{"formula": "SnGe₂N₄", "sg": "P2₁/m, no. 11", "case": "Vac_Sn⁰ defect, 28-atom cell, μi = μi(pure element)", "xc": "PBEsol", "E_f [eV]": 8.04}
{"formula": "ordered NaCl₀.₅Br₀.₅", "sg": "R-3m, no. 166", "case": "Naᵢ⁰ defect, 28-atom cell, μi = μi(pure element)", "xc": "vdW-DF", "remark": "doubtful: it includes the strain energy of another functional's geometry", "E_f [eV]": 2.83}
{"formula": "ordered In₀.₅Ga₀.₅Te", "sg": "P-6m2, no. 187", "case": "Ga_Te⁰ defect (next to 3 In), 32-atom cell, μi = μi(pure element)", "xc": "PBE+D3(BJ)", "E_f [eV]": 1.98}
{"formula": "NaGa₄", "sg": "I4/mmm, no. 139", "case": "Vac_Na⁰ defect, 25-atom host supercell, Ga-rich regime", "xc": "PET-OMat-S (machine-learned potential)", "E_f [eV]": 0.32}
{"formula": "ordered Ba₀.₂Sr₀.₈O", "sg": "Immm, no. 71", "case": "Vac_O⁰ defect (site 2 of 3), 30-atom cell, μi = μi(pure element)", "xc": "MACE-MPA-0 (machine-learned potential)", "E_f [eV]": 5.66}
{"formula": "zinc-blende GaSb", "sg": "F-43m", "case": "neutral Ga vacancy, 32-atom cell, Ga-rich", "xc": "PBE", "remark": "doubtful", "E_f [eV]": 1.62}
{"formula": "Sb2Se2Te", "case": "neutral Sb vacancy in a sheet, 35-atom cell, from the pure elements", "xc": "SevenNet-l3i5 (machine-learned potential)", "E_f [eV]": 0.80}
{"formula": "Pt₃CuAl₄", "sg": "R3, no. 146", "case": "Vac_Al⁰ defect (next to 2 Cu and 5 Pt), 32-atom cell, μi = μi(pure element)", "xc": "AM05", "remark": "doubtful: it includes the strain energy of another functional's geometry", "E_f [eV]": 2.05}
{"formula": "Ca₃Ag₃AsP₂", "sg": "P3, no. 143", "case": "Vac_P⁰ defect (next to 6 Ag and 3 Ca), 27-atom cell, μi = μi(pure element)", "xc": "PW91", "remark": "doubtful: it includes the strain energy of another functional's geometry", "E_f [eV]": 1.88}
{"formula": "In4S5Se", "sg": "C2", "case": "neutral Se-on-S antisite (site 1 of 3), 40-atom cell, from the pure elements", "xc": "LDA", "E_f [eV]": 0.40}
{"formula": "Si₄GeC₃", "sg": "Cm, no. 8", "case": "Vac_C⁰ defect (site 3 of 3), 32-atom cell, μi = μi(pure element)", "xc": "PET-OMAD-S (machine-learned potential)", "E_f [eV]": 1.48}
{"formula": "WSSe", "sg": "Pm, no. 6", "case": "Vac_Se⁰ defect (site 3 of 4), 24-atom cell, μi = μi(pure element)", "xc": "PET-OMat-S+D3(BJ) (machine-learned potential)", "E_f [eV]": 3.24}
{"formula": "HfZr2S6", "sg": "P-3m1", "case": "neutral S vacancy (next to 1 Hf, 3 S and 3 Zr), 36-atom cell, from the pure elements", "xc": "PBE", "remark": "doubtful: it includes the strain energy of another functional's geometry", "E_f [eV]": -0.47}
{"formula": "Hf2CN", "sg": "R-3m", "case": "neutral C-on-N antisite, 28-atom cell, from the pure elements", "xc": "PBE", "E_f [eV]": 1.49}
{"formula": "Pt₃Se₄Te₂", "sg": "P-3m1, no. 164", "case": "Teᵢ⁰ defect, 36-atom cell, μi = μi(pure element)", "xc": "PET-OMAD-S (machine-learned potential)", "remark": "doubtful: it includes the strain energy of another functional's geometry", "E_f [eV]": 2.95}
{"formula": "ordered Ga₀.₇₅Al₀.₂₅As", "sg": "P3m1, no. 156", "case": "Vac_As⁰ defect (site 4 of 4), 32-atom cell, μi = μi(pure element)", "xc": "LDA", "remark": "doubtful: it includes the strain energy of another functional's geometry", "E_f [eV]": 3.19}